Calculated properties

Formula; Symmetry; System; Theory; Remark; Result
In2GaP3; R3, no. 146; P_Ga⁰ defect (site 2 of 2), 24-atom simulation cell, with respect to the elemental phases; PBEsol; -; formation energy 2.51 eV
LaAgZn2 (110) surface; Fm-3m, no. 225; film thickness 9.7 Å; PBEsol; -; surface energy γ 1.01 J/m²
TaIrRhZn; I-4m2, no. 119; Ta_Zn⁰ defect, supercell of 32 atoms; BEEF-vdW; -; mean density of states in a window of roughly ±0.4 eV centred on EF 0.403 states/eV per atom
La2Fe3CoAs2N2; Cm, no. 8; -; PBEsol; -; average volume per atom 14.0 Å^3/atom
AuNiBi2; P-3m1, no. 164; -; PBEsol; -; mean density of states in a window of roughly ±0.4 eV centred on EF 0.503 states/eV per atom
Ag5Se (10-10) surface; P-62m, no. 189; film thickness 13.1 Å; HSE06; doubtful; mean density of states in a window of roughly ±0.2 eV centred on EF 0.252 states/eV per atom
CoSnF6 (10-10) surface; R-3, no. 148; film thickness 6.0 Å; MACE-MPA-0 (machine-learned potential); -; surface energy γ 0.48 J/m²
VHf2TaC4; R-3m, no. 166; Zr_Hf defect, 1 out of 8; r2SCAN; -; "unit-cell edge length a 3.173 Å; unit cell dimension c 30.91 Å; doped-site bond distance d_avg, averaged over the 6 nearest neighbours 2.305 Å; volume change per atom 0.290 %"
IrNi14Ga; Amm2, no. 38; -; PBEsol; -; "unit-cell edge length a 8.109 Å; cell length b 4.966 Å; unit cell dimension c 8.620 Å"
Sc2NiIn2Sn4 (100) surface; Cmmm, no. 65; film thickness 4.2 Å; HSE06; -; vacuum work function 4.26 eV
K2SiP2; Ibam, no. 72; -; DD-PBE0; -; "calculated maximum bandgap in the neighbourhood of the Fermi energy 2.393 eV; calculated ε(lowest unoccupied) − ε(highest occupied) 2.393 eV"
PdTl2; I4/mcm, no. 140; Cd_Pd defect, 1 out of 8; r2SCAN+SOC; -; mean density of states in a window of roughly ±0.4 eV centred on EF 0.418 states/eV per atom
VCr2Pt8 (001) surface; Immm, no. 71; film thickness 11.5 Å; r2SCAN+rVV10; -; vacuum work function 5.02 eV
LaScB2O6; R-3; Ba substituting for La, 1 in 4; HISS; -; "calculated maximum bandgap in the neighbourhood of the Fermi energy 7.169 eV; calculated ε(lowest unoccupied) − ε(highest occupied) 0.000 eV; total magnetic moment per cell 1 μB; largest single-site spin moment (m_max) 0.082 μB"
CuAg2Sn3Sb3; R3, no. 146; -; HSE06; doubtful: it includes the strain energy of another functional's geometry; E_f 0.15 eV atom⁻¹
YScSi; I4/mmm; (100) surface, 8.3 Å film; PET-OMat-S (machine-learned potential); -; surface energy γ 1.10 J/m²